Compound & Theory & Remark & Result \\
\hline
Al2GaInP4/Si (cation-first stacking, ε_Si = +1.25%) & our DFT code (r²SCAN) & positive if it keeps its carrier in the second material & valence band offset 1.12 eV; conduction band offset 0.179 eV \\
Al4AsSb3/GaIn3As4 (cation first, ε = −1% in GaIn3As4) & our DFT code (r²SCAN) & positive if it keeps its carrier in the second material & valence band offset -0.243 eV; conduction band offset 1.00 eV \\
AlIn3As2Sb2/InAs (cation first, ε = −0.5% in InAs) & VASP (PBE) & positive if it keeps its carrier in the second material & valence band offset -0.257 eV; conduction band offset 0.580 eV \\
GaInP2/GaAs (cation first, ε = +0% in GaAs) & our DFT code (r²SCAN) & positive if it keeps its carrier in the second material & valence band offset 0.257 eV; conduction band offset 0.263 eV \\
Al3InAs2Sb2 strained by −2% and capped with Al2In2PAs3, anion layer first & HSE06 with PBE spin-orbit shift and PBE potential alignment & positive if it keeps its carrier in the second material & valence band offset 0.373 eV; conduction band offset 0.0994 eV \\
MgCdSe2/InAs (cation first, ε = +0.8% in InAs) & VASP (LAK) & positive if it keeps its carrier in the second material & valence band offset 1.51 eV; conduction band offset 0.307 eV \\
AlP on SiGe3 at −0.5% strain, cation first, with As–Zn pairs & HSE06 with PBE spin-orbit shift and PBE potential alignment & positive if it keeps its carrier in the second material & valence band offset 1.02 eV; conduction band offset 0.184 eV \\
Ga3InAs2Sb2/InAs (cation first, ε = −0.5% in InAs) & HSE06 with PBE spin-orbit shift and PBE potential alignment & positive if it keeps its carrier in the second material & valence band offset -0.360 eV; conduction band offset 0.182 eV \\
AlGa3P4 on Si at +1.2% strain, anion first & HSE06 with PBE spin-orbit shift and PBE potential alignment & positive if it keeps its carrier in the second material & valence band offset 0.263 eV; conduction band offset 0.949 eV \\
GaP on Si7Ge at +1% strain, anion first & HSE06 with PBE spin-orbit shift and PBE potential alignment & positive if it keeps its carrier in the second material & valence band offset 0.114 eV; conduction band offset 1.02 eV \\
Si3Ge/Si with Ga–Sb pairs at +1% strain & VASP (PBE) & positive if it keeps its carrier in the second material & valence band offset 0.445 eV; conduction band offset -0.499 eV \\
MgCdSe2/In4PAs3 (cation first, ε = +1% in In4PAs3) & our DFT code (PBE) & positive if it keeps its carrier in the second material & valence band offset 1.28 eV \\
Al3GaSb4/Ga3InAs2Sb2 (cation first, ε = +0% in Ga3InAs2Sb2) & VASP (LAK) & positive if it keeps its carrier in the second material & valence band offset 0.00693 eV; conduction band offset 0.497 eV \\
InAs/AlIn3As4 (cation first, ε = +0.25% in AlIn3As4) & VASP (PBE) & positive if it keeps its carrier in the second material & valence band offset -0.213 eV; conduction band offset -0.324 eV \\
Al3GaAs4/GaAs (cation first, ε = −1% in GaAs) & HSE06 with PBE spin-orbit shift and PBE potential alignment & positive if it keeps its carrier in the second material & valence band offset 0.408 eV; conduction band offset 0.0679 eV \\
AlGaP2/GaAs (cation first, ε = −1% in GaAs) & VASP (LAK) & positive if it keeps its carrier in the second material & valence band offset 0.723 eV; conduction band offset -0.209 eV \\